*HCOOH → *HCOO + *H on Ru(10-15) predosed with oxygen to 8.9 atoms nm⁻², simulation cell of 1.35 nm² in the surface plane; r2SCAN+rVV10//rev-vdW-DF2 (remark: the same calculation in rev-vdW-DF2 missed its lab check on clean surfaces' barriers; the layer rearranges into a higher form than its reference, and a lower one may exist; the search may have missed a lower arrangement of the layer; any barrier to entering the layer is left out); saddle-point energy with respect to the gaseous reactant -0.18 eV